[binary-encounter-Bethe (BEB) theory on G0W0 levels//ωB97X-D3(BJ)] gaseous RhF3, name: rhodium trifluoride (remark: not checked against measurements): peak electron-impact total ionization cross section (TICS) = 8.65 Å², electron energy at the ionization cross section maximum = 108 eV